Simulation summary

When the La-Ni-Al compound LaNi4Al6 (P-6m2) is calculated with r2SCAN, the states at the Fermi level per eV per atom of its element (La 5d) is 0.78, the states at the Fermi level per eV per atom of its element (La 4f) is 0.082, the states at the Fermi level per eV per atom of its element (Ni 3d) is 0.49 and the states at the Fermi level per eV per atom of its element (Al 3p) is 0.30. When the Co-Ni-Ga compound Co3Ni2Ga3 (Pm) is calculated with r2SCAN, the states at the Fermi level per eV per atom of its element (Co 3d) is 0.61, the states at the Fermi level per eV per atom of its element (Ni 3d) is 0.49, the states at the Fermi level per eV per atom of its element (Ga 4s) is 0.035 and the states at the Fermi level per eV per atom of its element (Ga 4p) is 0.19. When the Fe-Pd-Pt compound Fe2Pd6Pt (P21/c) is calculated with r2SCAN, the states at the Fermi level per eV per atom of its element (Fe 3d) is 0.51, the states at the Fermi level per eV per atom of its element (Pd 4d) is 0.41 and the states at the Fermi level per eV per atom of its element (Pt 5d) is 0.55. When the La-Pd-Al compound La2Pd4Al3 (Cmce) is calculated with r2SCAN, the states at the Fermi level per eV per atom of its element (La 5d) is 0.91, the states at the Fermi level per eV per atom of its element (La 4f) is 0.095, the states at the Fermi level per eV per atom of its element (Pd 4d) is 0.28 and the states at the Fermi level per eV per atom of its element (Al 3p) is 0.60. We ran r2SCAN on Sc3Pd2Zn4 (C2/m) and found that its states at the Fermi level per eV per atom of its element (Sc 3d) is 1.09, its states at the Fermi level per eV per atom of its element (Pd 4d) is 0.17 and its states at the Fermi level per eV per atom of its element (Zn 3d) is 0.010. When Pd3As (palladium arsenide) (I-4) is calculated with r2SCAN, the states at the Fermi level per eV per atom of its element (Pd 4d) is 0.30, the states at the Fermi level per eV per atom of its element (As 4s) is 0.067 and the states at the Fermi level per eV per atom of its element (As 4p) is 0.39. We ran r2SCAN on Y2Ir3Si (yttrium iridium silicide) (R-3m) and found that its states at the Fermi level per eV per atom of its element (Y 4d) is 0.46, its states at the Fermi level per eV per atom of its element (Ir 5d) is 0.51 and its states at the Fermi level per eV per atom of its element (Si 3p) is 0.34. When NaPb2MnBr8 (sodium lead manganese bromide) (P2/m) is calculated with r2SCAN+U+rVV10, the states at the Fermi level per eV per atom of its element (Pb 6s) is 0.26, the states at the Fermi level per eV per atom of its element (Pb 6p) is 0.017, the states at the Fermi level per eV per atom of its element (Mn 3d) is 0.24 and the states at the Fermi level per eV per atom of its element (Br 4p) is 0.35. When the Hf-Co-Pd-Ga compound HfCoPdGa (F-43m) is calculated with r2SCAN, the states at the Fermi level per eV per atom of its element (Hf 5d) is 0.48, the states at the Fermi level per eV per atom of its element (Co 3d) is 0.25, the states at the Fermi level per eV per atom of its element (Pd 4d) is 0.21, the states at the Fermi level per eV per atom of its element (Ga 4s) is 0.016 and the states at the Fermi level per eV per atom of its element (Ga 4p) is 0.23. We ran r2SCAN+rVV10 on Cs2AgCrS4 (cesium silver chromium sulfide) (Fddd) and found that its states at the Fermi level per eV per atom of its element (Ag 4d) is 0.11, its states at the Fermi level per eV per atom of its element (Cr 3d) is 1.89 and its states at the Fermi level per eV per atom of its element (S 3p) is 0.52. We ran r2SCAN on Y3Pd7Ga4 (C2/m) and found that its states at the Fermi level per eV per atom of its element (Y 4d) is 0.55, its states at the Fermi level per eV per atom of its element (Pd 4d) is 0.19, its states at the Fermi level per eV per atom of its element (Ga 4s) is 0.038 and its states at the Fermi level per eV per atom of its element (Ga 4p) is 0.48. We ran r2SCAN on the Ti-Cr-Ir compound Ti4CrIr3 (P4/mmm) and found that its states at the Fermi level per eV per atom of its element (Ti 3d) is 0.74, its states at the Fermi level per eV per atom of its element (Cr 3d) is 0.61 and its states at the Fermi level per eV per atom of its element (Ir 5d) is 0.74. When the Mn-Pd-Au compound Mn3Pd2Au3 (P-62m) is calculated with r2SCAN, the states at the Fermi level per eV per atom of its element (Mn 3d) is 0.21, the states at the Fermi level per eV per atom of its element (Pd 4d) is 0.085 and the states at the Fermi level per eV per atom of its element (Au 5d) is 0.063. We ran r2SCAN on Ni8InSn2 (Immm) and found that its states at the Fermi level per eV per atom of its element (Ni 3d) is 0.83, its states at the Fermi level per eV per atom of its element (In 5s) is 0.066, its states at the Fermi level per eV per atom of its element (In 5p) is 0.17, its states at the Fermi level per eV per atom of its element (Sn 5s) is 0.046 and its states at the Fermi level per eV per atom of its element (Sn 5p) is 0.26. We ran r2SCAN on Ti2VIn (P4/mmm) and found that its states at the Fermi level per eV per atom of its element (Ti 3d) is 0.79, its states at the Fermi level per eV per atom of its element (V 3d) is 0.82, its states at the Fermi level per eV per atom of its element (In 5s) is 0.006 and its states at the Fermi level per eV per atom of its element (In 5p) is 0.18. We ran r2SCAN on ZrNiGa5 (P4/mmm) and found that its states at the Fermi level per eV per atom of its element (Zr 4d) is 0.53, its states at the Fermi level per eV per atom of its element (Ni 3d) is 0.36, its states at the Fermi level per eV per atom of its element (Ga 4s) is 0.079 and its states at the Fermi level per eV per atom of its element (Ga 4p) is 0.20. When Mg3MnTa3N8 (magnesium manganese tantalum nitride) (R-3m) is calculated with r2SCAN, the states at the Fermi level per eV per atom of its element (Mn 3d) is 0.21, the states at the Fermi level per eV per atom of its element (Ta 5d) is 0.47 and the states at the Fermi level per eV per atom of its element (N 2p) is 0.073. When the Sr-Pd-Sn compound SrPdSn2 (R-3m) is calculated with r2SCAN, the states at the Fermi level per eV per atom of its element (Sr 4d) is 0.36, the states at the Fermi level per eV per atom of its element (Pd 4d) is 0.12, the states at the Fermi level per eV per atom of its element (Sn 5s) is 0.018 and the states at the Fermi level per eV per atom of its element (Sn 5p) is 0.30. We ran r2SCAN on NdCrGe3 (neodymium chromium germanide) (P63/mmc) and found that its states at the Fermi level per eV per atom of its element (Nd 5d) is 0.22, its states at the Fermi level per eV per atom of its element (Cr 3d) is 0.42, its states at the Fermi level per eV per atom of its element (Ge 4s) is 0.030 and its states at the Fermi level per eV per atom of its element (Ge 4p) is 0.13. We ran r2SCAN on NbMn2Ni9 (P4/mmm) and found that its states at the Fermi level per eV per atom of its element (Nb 4d) is 0.53, its states at the Fermi level per eV per atom of its element (Mn 3d) is 0.18 and its states at the Fermi level per eV per atom of its element (Ni 3d) is 0.50. When the Sc-Ni-In compound Sc5Ni4In (P4/mmm) is calculated with r2SCAN, the states at the Fermi level per eV per atom of its element (Sc 3d) is 0.58, the states at the Fermi level per eV per atom of its element (Ni 3d) is 0.45, the states at the Fermi level per eV per atom of its element (In 5s) is 0.027 and the states at the Fermi level per eV per atom of its element (In 5p) is 0.30. We ran r2SCAN on the Mg-Ga-Sn compound Mg5Ga4Sn (P4/mmm) and found that its states at the Fermi level per eV per atom of its element (Ga 4s) is 0.10, its states at the Fermi level per eV per atom of its element (Ga 4p) is 0.43, its states at the Fermi level per eV per atom of its element (Sn 5s) is 0.086 and its states at the Fermi level per eV per atom of its element (Sn 5p) is 0.38. When Y2Cu2Au (C2/m) is calculated with r2SCAN, the states at the Fermi level per eV per atom of its element (Y 4d) is 0.97, the states at the Fermi level per eV per atom of its element (Cu 3d) is 0.067 and the states at the Fermi level per eV per atom of its element (Au 5d) is 0.053. We ran r2SCAN on ZrNbAg2Ge4 (zirconium niobium silver germanide) (P4mm) and found that its states at the Fermi level per eV per atom of its element (Zr 4d) is 0.41, its states at the Fermi level per eV per atom of its element (Nb 4d) is 0.46, its states at the Fermi level per eV per atom of its element (Ag 4d) is 0.035, its states at the Fermi level per eV per atom of its element (Ge 4s) is 0.024 and its states at the Fermi level per eV per atom of its element (Ge 4p) is 0.19.